Computed values

Q: What does r2SCAN meta-GGA give for Hf3MgN4 [Pm-3m]?
A: The average volume per atom is 11.3 Å3/atom.